We ran r²SCAN on SrCaGa [Pnma] and found that its ε2 at 0.5 eV excluding the intraband (Drude) term is 63, its ε2 at 0.75 eV excluding the intraband (Drude) term is 40, its ε2 at 1 eV excluding the intraband (Drude) term is 28, its ε2 at 1.25 eV excluding the intraband (Drude) term is 18, its ε2 at 1.5 eV excluding the intraband (Drude) term is 14 and its ε2 at 2 eV excluding the intraband (Drude) term is 7.6. We ran r²SCAN on Y2MgRu2 [P4/mbm] and found that its average QTAIM charge of Y is 1.53 e, its average QTAIM charge of Mg is 1.38 e and its average QTAIM charge of Ru is -2.22 e. When the 119Sn Mössbauer spectrum of KYSnBr6 [P-31c] is calculated with r²SCAN+rVV10, the Sn isomer shift δ (vs. CaSnO3 or SnO2) is 4.24 mm/s, the Sn Mössbauer ΔEQ is -0.07 mm/s, the Vzz(Sn) is 0.88 ×10²¹ V/m² and the asymmetry parameter of the electric field gradient at Sn is 0.00. We ran r²SCAN on Ba3Pd2Zn2 [Immm] and found that its G-modulus is 12.3 GPa, its Young's modulus E is 32.3 GPa, its Poisson ratio is 0.31, its D_calc is 5.96 g/cm3, its bulk modulus B is 27.3 GPa and its AU is 0.66. We ran r²SCAN with spin–orbit coupling on Cs2HgPdCl6 [I4/mmm] and found that its energy separation of the spin-split valence bands is 0.00 meV, its k-linear spin-splitting coefficient of the valence band is 0.00 eV Å, its conduction-electron spin splitting is 0.00 meV and its k-linear conduction-band spin-splitting coefficient is 0.00 eV Å. We ran r²SCAN on Dy5Au2Bi [I4/mcm] and found that its shortest Dy–Au distance is 2.99 angstrom and its shortest Dy–Bi distance is 3.26 angstrom. We ran r²SCAN on Zr3Al4C6 [R-3m] and found that its G-modulus is 144 GPa, its Young's modulus E is 347 GPa, its Poisson ratio is 0.21, its D_calc is 4.76 g/cm3, its bulk modulus B is 199 GPa and its AU is 0.03. We ran r²SCAN on Ir2ZrGa [I4/mmm] and found that its Ga 4p electron count per atom (filled states) is 2.3 and its band center ε_4p − EF of occupied Ga states is -4.07 eV. When Pd4AuSn [C2/m] is calculated with r²SCAN, the average QTAIM charge of Pd is -0.16 e, the average QTAIM charge of Au is -0.28 e and the average QTAIM charge of Sn is 0.92 e. When Mg5AlSn4 [P4/mmm] is calculated with r²SCAN, the ħω_p is 8.53 eV, the Fermi velocity vF (rms) is 13.1 ×10⁵ m/s, the figure of merit ρ0λ is 9.40 ×10⁻¹⁶ Ω m², the ωp,min is 6.01 eV, the plasma frequency along the direction where it is highest is 9.54 eV and the best-axis ρλ is 7.88 ×10⁻¹⁶ Ω m². We ran r²SCAN+rVV10 on Tl2CdSiTe4 [I-42m] and found that its effective hole mass parallel to the ab plane is 0.37 m_0 and its hole effective mass along the c axis is 2.9 m_0. We ran r²SCAN on M-YTaO4 [C2/c] and found that its mean Bader atomic volume of yttrium is 11.9 Å^3, its mean Bader atomic volume of tantalum is 9.5 Å^3 and its mean Bader atomic volume of oxygen is 13.0 Å^3. When LiCdIn2Cl5 [Cmc2_1] is calculated with r²SCAN+rVV10, the mean Bader atomic volume of lithium is 3.6 Å^3, the mean Bader atomic volume of cadmium is 16.1 Å^3, the mean Bader atomic volume of indium is 28.7 Å^3 and the mean Bader atomic volume of chlorine is 30.7 Å^3. When Ag4Sn3Te8 [R-3m] is calculated with r²SCAN+rVV10, the band center ε_5s − EF of occupied Te states is -11.31 eV, the Te 5p electron count per atom (filled states) is 4.4 and the band center ε_5p − EF of occupied Te states is -2.72 eV. When RbNbV2O8 [Pnma] is calculated with r²SCAN with spin–orbit coupling, the energy separation of the spin-split valence bands is 0.00 meV, the k-linear spin-splitting coefficient of the valence band is 0.00 eV Å, the conduction-electron spin splitting is 0.00 meV and the k-linear conduction-band spin-splitting coefficient is 0.00 eV Å. When Ba2YHfO6 [Fm-3m] is calculated with r²SCAN, the μ_O is 0.17 Bohr magnetons. We ran r²SCAN on CrNi4Ru [C2/m] and found that its mean Bader atomic volume of chromium is 9.6 Å^3, its mean Bader atomic volume of nickel is 11.0 Å^3 and its mean Bader atomic volume of ruthenium is 14.4 Å^3. When Y6NiSn2 [P-62m] is calculated with r²SCAN, the Sn 5p electron count per atom (filled states) is 3.2 and the band center ε_5p − EF of occupied Sn states is -2.06 eV. When Y2PdCu3Ga4 [P-4m2] is calculated with r²SCAN, the bulk elastic modulus is 107 GPa. When V2FePt3 [Cmmm] is calculated with r²SCAN, the PDOS(EF) of vanadium 3d orbitals per eV per atom of V is 1.00, the PDOS(EF) of iron 3d orbitals per eV per atom of Fe is 0.35 and the PDOS(EF) of platinum 5d orbitals per eV per atom of Pt is 0.24. When Mg6PdIn3 [P2_1/m] is calculated with r²SCAN, the ħω_p is 5.62 eV, the Fermi velocity vF (rms) is 8.59 ×10⁵ m/s, the figure of merit ρ0λ is 14.4 ×10⁻¹⁶ Ω m², the ωp,min is 4.95 eV, the plasma frequency along the direction where it is highest is 6.12 eV and the best-axis ρλ is 12.4 ×10⁻¹⁶ Ω m². When Fe2IrPt [P4/mmm] is calculated with r²SCAN, the PDOS(EF) of iron 3d orbitals per eV per atom of Fe is 0.56, the PDOS(EF) of iridium 5d orbitals per eV per atom of Ir is 0.41 and the PDOS(EF) of platinum 5d orbitals per eV per atom of Pt is 0.24. We ran r²SCAN on Y3Zn2In2 [C2/m] and found that its average volume per atom is 24.7 Å³ per atom. We ran r²SCAN on CrCoAlB2 [Amm2] and found that its average QTAIM charge of Cr is 0.39 e, its average QTAIM charge of Co is -0.18 e, its average QTAIM charge of Al is 1.71 e and its average QTAIM charge of B is -0.96 e.